Simulation summary

[harmonic transition-state theory on optB88-vdW//rev-vdW-DF2] H-transfer step from adsorbed HCHO to the Ru(10-15) surface, HCHO* → HCO* + H* (remark: the same calculation in rev-vdW-DF2 missed its lab check on barriers): log10 k_f(200 °C) in s⁻¹ = 11.3, log10 k_f(300 °C) in s⁻¹ = 11.6, log10 k_f(400 °C) in s⁻¹ = 11.9, base-10 logarithm of the per-site reverse rate constant in s⁻¹ at 300 °C and unit coverages = 7.4, log10 of the reactive sticking coefficient at 300 °C = 0.0
[harmonic transition-state theory on rev-vdW-DF2] surface step TiCl4* + H* ⟶ TiCl3* + HCl* on Al3Ti(110) terminated by Al (remark: this method missed its lab check on barriers): log10 of the forward rate constant in site⁻¹ s⁻¹ at 200 °C and unit coverages = -6.1, log10 of the forward rate constant in site⁻¹ s⁻¹ at 300 °C and unit coverages = -2.6, log10 of the forward rate constant in site⁻¹ s⁻¹ at 400 °C and unit coverages = -0.1, base-10 logarithm of the per-site reverse rate constant in s⁻¹ at 300 °C and unit coverages = 9.9
[harmonic transition-state theory on optB88-vdW//rev-vdW-DF2] the reaction Hf(NH)Cl3* → Hf(HCl)NCl2* on Hf/N-terminated HfN(100) (remark: the same calculation in rev-vdW-DF2 missed its lab check on barriers; the program warned about an electronic state; probably too high; no saddle, and the path may rise further): log10 k_f(200 °C) in s⁻¹ = -19.3, log10 k_f(300 °C) in s⁻¹ = -13.5, log10 k_f(400 °C) in s⁻¹ = -9.4
[harmonic transition-state theory on optB88-vdW//rev-vdW-DF2] elementary step Rh(CH3C(CH2)CH3)(CO)2* → Rh(CO)2* + CH3C(CH2)CH3* over Al–Rh-terminated RhAl(110) (remark: the same calculation in rev-vdW-DF2 missed its lab check on barriers): log10 k_f(200 °C) in s⁻¹ = 8.3, log10 k_f(300 °C) in s⁻¹ = 9.3, log10 k_f(400 °C) in s⁻¹ = 10.1, base-10 logarithm of the per-site reverse rate constant in s⁻¹ at 300 °C and unit coverages = 11.0
[harmonic transition-state theory on r2SCAN+rVV10//rev-vdW-DF2] dissociation step AlH(N(CH3)3)(ad) → AlH(ad) + N(CH3)3(ad) on the Ni(111) slab (remark: the same calculation in rev-vdW-DF2 missed its lab check on barriers; only an estimate, as no saddle converged; further bonds break past the saddle): log10 k_f(200 °C) in s⁻¹ = 1.7, log10 k_f(300 °C) in s⁻¹ = 3.9, log10 k_f(400 °C) in s⁻¹ = 5.4, base-10 logarithm of the per-site reverse rate constant in s⁻¹ at 300 °C and unit coverages = 5.3
[harmonic transition-state theory on RPBE//rev-vdW-DF2] SiBrI(a) → SiBr(a) + I(a) on the Si-terminated (112) face of the tetragonal polymorph of MoSi2: log10 k_f(200 °C) in s⁻¹ = 11.5, log10 k_f(300 °C) in s⁻¹ = 11.7, log10 k_f(400 °C) in s⁻¹ = 11.8
[harmonic transition-state theory on rev-vdW-DF2] Langmuir–Hinshelwood step MoOCl4* + Zn* → MoOCl3* + ZnCl* on the (110) surface of Mo precovered with 14.3 Zn per nm², A = 1.12 nm² (remark: this method missed its lab check on clean surfaces' barriers; the barrier may be too low, as DFT didn't follow the whole path; DFT didn't follow the whole path; may be too fast, as any rise to the separated fragments isn't counted): log10 of the forward rate constant in site⁻¹ s⁻¹ at 200 °C and unit coverages = 11.2, log10 of the forward rate constant in site⁻¹ s⁻¹ at 300 °C and unit coverages = 11.5, log10 of the forward rate constant in site⁻¹ s⁻¹ at 400 °C and unit coverages = 11.7
[harmonic transition-state theory on rev-vdW-DF2] reaction SiCl* + H* → HCl* + Si* on Si-terminated C49-TiSi2(021) (axes a < c < b) (remark: this method missed its lab check on barriers): log10 of the forward rate constant in site⁻¹ s⁻¹ at 200 °C and unit coverages = -4.6, log10 of the forward rate constant in site⁻¹ s⁻¹ at 300 °C and unit coverages = -1.5, log10 of the forward rate constant in site⁻¹ s⁻¹ at 400 °C and unit coverages = 0.7, base-10 logarithm of the per-site reverse rate constant in s⁻¹ at 300 °C and unit coverages = 10.2
[harmonic transition-state theory on optB88-vdW//rev-vdW-DF2] the reaction SiI3OH* → SiI3* + OH* on Si-terminated Mo3Si(110) (remark: the same calculation in rev-vdW-DF2 missed its lab check on barriers; DFT didn't follow the whole path): log10 k_f(200 °C) in s⁻¹ = 1.0, log10 k_f(300 °C) in s⁻¹ = 3.1, log10 k_f(400 °C) in s⁻¹ = 4.6, base-10 logarithm of the per-site reverse rate constant in s⁻¹ at 300 °C and unit coverages = 2.4, log10 of the reactive sticking coefficient at 300 °C = 0.0
[harmonic transition-state theory on rev-vdW-DF2] reaction CH2N* → CH2* + N* on Si-terminated ZrSi2(021) (axes c < a < b) (remark: this method missed its lab check on barriers): log10 k_f(200 °C) in s⁻¹ = 4.8, log10 k_f(300 °C) in s⁻¹ = 6.3, log10 k_f(400 °C) in s⁻¹ = 7.3, base-10 logarithm of the per-site reverse rate constant in s⁻¹ at 300 °C and unit coverages = 1.0
[harmonic transition-state theory on rev-vdW-DF2] the reaction HCN* → CH* + N* on Ni/Si-terminated NiSi(010) (axes b < a < c) (remark: this method missed its lab check on barriers): log10 k_f(200 °C) in s⁻¹ = 1.9, log10 k_f(300 °C) in s⁻¹ = 3.8, log10 k_f(400 °C) in s⁻¹ = 5.1, base-10 logarithm of the per-site reverse rate constant in s⁻¹ at 300 °C and unit coverages = -3.0, log10 of the reactive sticking coefficient at 300 °C = 0.0
[harmonic transition-state theory on r2SCAN+rVV10//rev-vdW-DF2] loss of one H atom from adsorbed CH3C(CH3)N to the surface, forming CH3C(CH2)N* and H*, on Si-terminated NiSi2(111) (remark: the same calculation in rev-vdW-DF2 missed its lab check on barriers): log10 k_f(200 °C) in s⁻¹ = 0.2, log10 k_f(300 °C) in s⁻¹ = 2.2, log10 k_f(400 °C) in s⁻¹ = 3.6, base-10 logarithm of the per-site reverse rate constant in s⁻¹ at 300 °C and unit coverages = 2.0
[harmonic transition-state theory on optB88-vdW//rev-vdW-DF2] *NH3 + *O → *NH2 + *OH on Ir(111) (remark: the same calculation in rev-vdW-DF2 missed its lab check on barriers): log10 of the forward rate constant in site⁻¹ s⁻¹ at 200 °C and unit coverages = 3.0, log10 of the forward rate constant in site⁻¹ s⁻¹ at 300 °C and unit coverages = 4.6, log10 of the forward rate constant in site⁻¹ s⁻¹ at 400 °C and unit coverages = 5.8, base-10 logarithm of the per-site reverse rate constant in s⁻¹ at 300 °C and unit coverages = 10.4
[harmonic transition-state theory on RPBE//rev-vdW-DF2] reaction Al(C2H5)3* → Al(C2H5)2* + C2H5* on Al/Ni-terminated NiAl(110) precovered with 6.4 CO per nm², A = 0.94 nm² (remark: the saddle has no imaginary mode on a rigid slab; may be too fast, as any rise to the separated fragments isn't counted; the reactant is unbound in this method, so this means little): log10 k_f(200 °C) in s⁻¹ = -2.9, log10 k_f(300 °C) in s⁻¹ = -0.5, log10 k_f(400 °C) in s⁻¹ = 1.1
[harmonic transition-state theory on rev-vdW-DF2] dissociative splitting of H2(ads) to 2 H(ads) over Si-terminated CoSi2 (111) (remark: this method missed its lab check on barriers; the saddle is mainly another motion than the bond's breaking): log10 k_f(200 °C) in s⁻¹ = 5.0, log10 k_f(300 °C) in s⁻¹ = 6.0, log10 k_f(400 °C) in s⁻¹ = 6.7, base-10 logarithm of the per-site reverse rate constant in s⁻¹ at 300 °C and unit coverages = 3.9, log10 of the reactive sticking coefficient at 300 °C = -5.2
[harmonic transition-state theory on RPBE//rev-vdW-DF2] the reaction SiCl* + H* → HCl* + Si* on Rh(111) (remark: only an estimate, as no saddle converged): log10 of the forward rate constant in site⁻¹ s⁻¹ at 200 °C and unit coverages = -4.5, log10 of the forward rate constant in site⁻¹ s⁻¹ at 300 °C and unit coverages = -1.1, log10 of the forward rate constant in site⁻¹ s⁻¹ at 400 °C and unit coverages = 1.2, base-10 logarithm of the per-site reverse rate constant in s⁻¹ at 300 °C and unit coverages = 13.1
[harmonic transition-state theory on RPBE//rev-vdW-DF2] reaction NO* → N* + O* on Mo/N-terminated β-Mo2N(001): log10 k_f(200 °C) in s⁻¹ = 10.0, log10 k_f(300 °C) in s⁻¹ = 10.5, log10 k_f(400 °C) in s⁻¹ = 11.0, base-10 logarithm of the per-site reverse rate constant in s⁻¹ at 300 °C and unit coverages = -5.5
[harmonic transition-state theory on r2SCAN+rVV10//rev-vdW-DF2] reaction TiCpCl2* → TiCl2* + (Cp)* on Al-terminated γ-TiAl(110) (remark: the same calculation in rev-vdW-DF2 missed its lab check on barriers; the energy of spin polarization is rev-vdW-DF2's; the slab's lower magnetic state isn't used): log10 k_f(200 °C) in s⁻¹ = -2.1, log10 k_f(300 °C) in s⁻¹ = 0.6, log10 k_f(400 °C) in s⁻¹ = 2.6, base-10 logarithm of the per-site reverse rate constant in s⁻¹ at 300 °C and unit coverages = 7.4
[harmonic transition-state theory on r2SCAN+rVV10//rev-vdW-DF2] the reaction AlH(CH3)2* → Al(CH3)2* + H* on Al/Sc-terminated Al3Sc(111) precovered with 16.4 Al per nm², 1.16 nm² cell (remark: the same calculation in rev-vdW-DF2 missed its lab check on clean surfaces' barriers; the surface itself rearranges; the layer rearranges into a lower form than its reference; an adsorbed state may be short-lived; the barrier may be too high, as the path starts above the reactants' lowest state; counts from the reactant's rearranged layer): log10 k_f(200 °C) in s⁻¹ = 8.2, log10 k_f(300 °C) in s⁻¹ = 9.1, log10 k_f(400 °C) in s⁻¹ = 9.8, base-10 logarithm of the per-site reverse rate constant in s⁻¹ at 300 °C and unit coverages = 11.2
[harmonic transition-state theory on RPBE//rev-vdW-DF2] ring opening of adsorbed cyclo[CCCHCHCH] to adsorbed CHCHCCCH on the mixed Co/Si-terminated CoSi(100) surface (remark: the saddle has no imaginary mode on a rigid slab): log10 k_f(200 °C) in s⁻¹ = -0.3, log10 k_f(300 °C) in s⁻¹ = 2.1, log10 k_f(400 °C) in s⁻¹ = 3.8, common logarithm of the rate constant of the back reaction in s⁻¹ at 300 °C = 1.8
[harmonic transition-state theory on RPBE//rev-vdW-DF2] loss of one H atom from adsorbed CH2CCH to the surface, forming CHCCH* and H*, on Si-terminated TaSi2(10-12) (remark: the surface itself rearranges): log10 k_f(200 °C) in s⁻¹ = 5.2, log10 k_f(300 °C) in s⁻¹ = 6.6, log10 k_f(400 °C) in s⁻¹ = 7.6, base-10 logarithm of the per-site reverse rate constant in s⁻¹ at 300 °C and unit coverages = 5.2
[harmonic transition-state theory on optB88-vdW//rev-vdW-DF2] elementary step Ir(CH3CH(CH2)CH3)F5* → IrF5* + CH3CH(CH2)CH3* over Al–Ir-terminated IrAl(110) (remark: the same calculation in rev-vdW-DF2 missed its lab check on barriers; a bond is so stretched that an adsorbate may be little more than its pieces; the barrier may be far too high, as the path may not begin at the reactant's lowest pose; only an estimate, as no saddle converged): log10 k_f(200 °C) in s⁻¹ = 7.4, log10 k_f(300 °C) in s⁻¹ = 8.2, log10 k_f(400 °C) in s⁻¹ = 8.9
[harmonic transition-state theory on r2SCAN+rVV10//rev-vdW-DF2] reaction ScCp2Cl* + H* → ScCpCl* + CpH* on Sc/Si-terminated ScSi(010) (axes c < a < b) (remark: the same calculation in rev-vdW-DF2 missed its lab check on barriers; the saddle is only one stage's, and another may be higher; DFT didn't follow the whole path): log10 of the forward rate constant in site⁻¹ s⁻¹ at 200 °C and unit coverages = -2.2, log10 of the forward rate constant in site⁻¹ s⁻¹ at 300 °C and unit coverages = 0.5, log10 of the forward rate constant in site⁻¹ s⁻¹ at 400 °C and unit coverages = 2.4
[harmonic transition-state theory on rev-vdW-DF2] the reaction Al(CH3)3F* → Al(CH3)3* + F* on Al-terminated RuAl(100) precovered with 16.7 F per nm², 1.07 nm² cell (remark: this method missed its lab check on clean surfaces' barriers; the surface itself rearranges; an adsorbed state may be short-lived; the barrier may be far too high, as the path may not begin at the reactant's lowest pose; the saddle has no imaginary mode on a rigid slab; the layer rearranges into a higher form than its reference, and a lower one may exist; the search may have missed a lower arrangement of the layer): log10 k_f(200 °C) in s⁻¹ = 4.8, log10 k_f(300 °C) in s⁻¹ = 6.1, log10 k_f(400 °C) in s⁻¹ = 7.0, base-10 logarithm of the per-site reverse rate constant in s⁻¹ at 300 °C and unit coverages = 7.1
[harmonic transition-state theory on rev-vdW-DF2] reaction HMe-amd* → Me-amd* + H* on Si-terminated IrSi(011) (axes b < a < c), HMe-amd: N,N'-dimethylacetamidine, Me-amd: N,N'-dimethylacetamidinate (remark: this method missed its lab check on barriers): log10 k_f(200 °C) in s⁻¹ = 7.0, log10 k_f(300 °C) in s⁻¹ = 8.1, log10 k_f(400 °C) in s⁻¹ = 8.9, base-10 logarithm of the per-site reverse rate constant in s⁻¹ at 300 °C and unit coverages = 5.8, log10 of the reactive sticking coefficient at 300 °C = 0.0
[harmonic transition-state theory on r2SCAN+rVV10//rev-vdW-DF2] SiClCH3 dissociation into CH3 and SiCl on the Ni-terminated (100) surface of δ-Ni2Si (lattice axes b < a < c) (remark: the same calculation in rev-vdW-DF2 missed its lab check on barriers): log10 k_f(200 °C) in s⁻¹ = 4.2, log10 k_f(300 °C) in s⁻¹ = 5.7, log10 k_f(400 °C) in s⁻¹ = 6.8, base-10 logarithm of the per-site reverse rate constant in s⁻¹ at 300 °C and unit coverages = 10.6
[harmonic transition-state theory on RPBE//rev-vdW-DF2] reaction Ti(N(CH3)2)2(NH2)(Cp)* + H* → Ti(N(CH3)2)(NH2)(Cp)* + HN(CH3)2* on N/Ti-terminated TiN(100): log10 of the forward rate constant in site⁻¹ s⁻¹ at 200 °C and unit coverages = 2.9, log10 of the forward rate constant in site⁻¹ s⁻¹ at 300 °C and unit coverages = 4.8, log10 of the forward rate constant in site⁻¹ s⁻¹ at 400 °C and unit coverages = 6.1, base-10 logarithm of the per-site reverse rate constant in s⁻¹ at 300 °C and unit coverages = -8.3